DFT results

PBEsol run on Se1 V3 (No. 223) finished: average DOS within approximately ±0.2 eV of the Fermi level = 0.639 states/eV per atom
OFR2 run on As1 Cd1 Sb1 Sn1 (No. 160), under uniaxial strain of +3% in the [0001] direction finished: average DOS within approximately ±0.2 eV of the Fermi level = 0.071 states/eV per atom, total energy per atom referenced to zero strain = 4.537 meV per atom, σ (uniaxial, tension positive) = 1.853 GPa
rVV10 run on Cu1 S3 Sn1 (No. 148), under uniaxial strain of -0.75% in the [0001] direction finished: average DOS within approximately ±0.2 eV of the Fermi level = 0.786 states/eV per atom, total energy per atom referenced to zero strain = 0.108 meV per atom, σ (uniaxial, tension positive) = -0.241 GPa
LDA run on Nb3Ni2 (I4/mmm) finished: average DOS within approximately ±0.2 eV of the Fermi level = 0.941 states/eV per atom
vdW-DF run on As1 Hf3 Ta1 (No. 221) finished: average DOS within approximately ±0.2 eV of the Fermi level = 0.781 states/eV per atom
LDA run on Al1 Pd4 Zn1 Zr2 (No. 164) finished: average DOS within approximately ±0.2 eV of the Fermi level = 0.644 states/eV per atom
M06-SX run on PdSn2 (Fm-3m) finished: average DOS within approximately ±0.2 eV of the Fermi level = 0.289 states/eV per atom, Fermi velocity averaged over the Fermi surface = 12.77 10⁵ m/s
PBEsol run on C1 Ge1 Sc2 Ti1 (No. 123) finished: average DOS within approximately ±0.2 eV of the Fermi level = 0.661 states/eV per atom, isotropic shear modulus μ (Hill approximation) = 91.16 GPa, isotropic Young's modulus in the Voigt–Reuss–Hill (VRH) scheme = 220.8 GPa, C11 = 275.5 GPa, C12 = 34.07 GPa, C13 = 53.46 GPa
HSEsol run on Pt3 S1 Se4 Te1 (No. 156), +1% isotropic strain within the (0001) plane finished: average DOS within approximately ±0.2 eV of the Fermi level = 0.170 states/eV per atom
PBEsol run on Al4 Ta1 Ti2 (No. 139) finished: average DOS within approximately ±0.2 eV of the Fermi level = 0.538 states/eV per atom, isotropic shear modulus μ (Hill approximation) = 79.15 GPa, isotropic Young's modulus in the Voigt–Reuss–Hill (VRH) scheme = 197.4 GPa, C11 = 218.3 GPa, C12 = 123.8 GPa, C13 = 73.00 GPa
r2SCAN-L run on C1 Hf1 N1 Ta1 (No. 160) finished: average DOS within approximately ±0.2 eV of the Fermi level = 0.303 states/eV per atom, Fermi velocity averaged over the Fermi surface = 7.466 10⁵ m/s
r2SCAN run on Ba1 Mo1 O6 Sb1 (No. 149) finished: average DOS within approximately ±0.2 eV of the Fermi level = 0.291 states/eV per atom
LAK run on Cu2 P2 Zr1 (No. 164) finished: average DOS within approximately ±0.2 eV of the Fermi level = 0.114 states/eV per atom
LDA run on At4 Hg1 In1 (No. 82) finished: average DOS within approximately ±0.2 eV of the Fermi level = 0.388 states/eV per atom
HSE06 run on TiCr5 (C2/m) finished: average DOS within approximately ±0.2 eV of the Fermi level = 0.450 states/eV per atom, isotropic shear modulus μ (Hill approximation) = 85.53 GPa, isotropic Young's modulus in the Voigt–Reuss–Hill (VRH) scheme = 230.3 GPa, Poisson's ratio (Voigt–Reuss–Hill average) = 0.346, longitudinal sound velocity v_l (polycrystalline) = 7.103 km/s, polycrystalline transverse sound velocity = 3.445 km/s
r2SCAN+rVV10 run on Ge1 Ir1 Pd3 Si3 (No. 146) finished: average DOS within approximately ±0.2 eV of the Fermi level = 0.315 states/eV per atom
PBEsol+SOC run on Co2 Si1 (No. 225), in the unit cell of Ir2Si finished: average DOS within approximately ±0.2 eV of the Fermi level = 1.634 states/eV per atom, highest spin moment of any atom = 0.656 μ_B, maximum magnitude of the site-projected orbital moment = 0.062 μ_B
PBEsol run on Re1 S3 Se1 Ti1 (No. 156) finished: average DOS within approximately ±0.2 eV of the Fermi level = 0.696 states/eV per atom, degree of spin polarisation around E_F = 30.05 %, highest spin moment of any atom = 0.322 μ_B
r2SCAN+rVV10 run on Co1 Cu1 Hf2 (No. 225) finished: average DOS within approximately ±0.2 eV of the Fermi level = 0.778 states/eV per atom, Fermi velocity averaged over the Fermi surface = 3.312 10⁵ m/s
PBEsol+SOC run on Mo3S4Se2 (P3m1), on the lattice of Zr3S4Se2 finished: average DOS within approximately ±0.2 eV of the Fermi level = 1.295 states/eV per atom, highest spin moment of any atom = 0.807 μ_B, maximum magnitude of the site-projected orbital moment = 0.067 μ_B
MN12-SX run on C15 TaCr2 finished: average DOS within approximately ±0.2 eV of the Fermi level = 0.483 states/eV per atom
r2SCAN+D3(BJ)-ATM run on Ge1 Si2 Y2 (No. 71) finished: average DOS within approximately ±0.2 eV of the Fermi level = 0.267 states/eV per atom
PBEsol run on L1₂-ordered Pd3Ag, -2.25% isotropic strain within the (001) plane finished: average DOS within approximately ±0.2 eV of the Fermi level = 1.019 states/eV per atom, mean in-plane stress σ_∥ (positive = tensile) = -4.595 GPa
HSE06 run on Ag2 Au1 Ba1 Zn1 (No. 107) finished: average DOS within approximately ±0.2 eV of the Fermi level = 0.383 states/eV per atom
optB86b-vdW run on C1 Ca2 La4 N1 Sn2 (No. 139) finished: average DOS within approximately ±0.2 eV of the Fermi level = 0.340 states/eV per atom
r2SCAN run on Al1 Au1 Pt2 (No. 123), in the unit cell of Pt2CuAl finished: average DOS within approximately ±0.2 eV of the Fermi level = 0.190 states/eV per atom
WC run on Al1 C1 Hf1 Ta1 (No. 187) finished: average DOS within approximately ±0.2 eV of the Fermi level = 0.329 states/eV per atom
WC+SOC run on C3 Ge1 Si4 (No. 215), at 6 GPa finished: average DOS within approximately ±0.2 eV of the Fermi level = 0.134 states/eV per atom
optB88-vdW run on C4 V3 Zr1 (No. 221), in the unit cell of ZrTa3C4 finished: average DOS within approximately ±0.2 eV of the Fermi level = 0.722 states/eV per atom
AM05 run on Ge1 Si4 Sn3 (No. 3), under uniaxial strain of +2.4% in the [001] direction finished: average DOS within approximately ±0.2 eV of the Fermi level = 0.041 states/eV per atom, total energy per atom referenced to zero strain = 3.479 meV per atom, σ (uniaxial, tension positive) = 1.860 GPa
PBEsol+SOC run on Al4 Nb1 Rh1 Ti2 (No. 47) finished: average DOS within approximately ±0.2 eV of the Fermi level = 0.693 states/eV per atom
r2SCAN run on Ag1 Al3 Ge2 La3 (No. 189) finished: average DOS within approximately ±0.2 eV of the Fermi level = 0.477 states/eV per atom